We ran r2SCAN meta-GGA on an O atom (bonded to 1 In and 3 Zn; 3.69 Å from the defect) at interstitial H (charge -1; as a hydroxyl; nearest metals Zn at 2.2 Å, In at 2.3 Å, In at 2.4 Å, In at 2.6 Å and Zn at 2.7 Å) in a-InZnO (In:Zn = 2:1) (remark: not checked against measurements; a learned potential made the glass; it may ionize in a larger cell; metals trap two of the electrons, and in HSE06 such forms are almost never as stable as charge +1; includes a lasting rearrangement of the glass; without the cell's charged background, about 0.2 eV higher per unit of positive charge; with the core hole its sign may differ) and found that its O 1s binding energy shift in the initial-state approximation, relative to the O mean in the pristine film is 0.51 eV and its initial-state ΔBE(O 1s) vs. the same atom without the defect is -0.01 eV.
We ran r2SCAN meta-GGA on an O atom (bonded to 1 In and 2 Ga; 2.92 Å from the defect) at an O vacancy holding one H (charge +1; as H on metal; the missing O was bonded to 1 In and 2 Ga; nearest metals Ga at 1.9 Å, Ga at 1.9 Å, In at 2.4 Å, In at 3.4 Å and Ga at 3.5 Å) in amorphous In-Ga oxide (In:Ga = 1:1) (remark: not checked against measurements; a learned potential made the glass; without the cell's charged background, about 0.2 eV higher per unit of positive charge; with the core hole its sign may differ) and found that its O 1s binding energy shift in the initial-state approximation, relative to the O mean in the pristine film is 0.18 eV and its initial-state ΔBE(O 1s) vs. the same atom without the defect is 0.17 eV.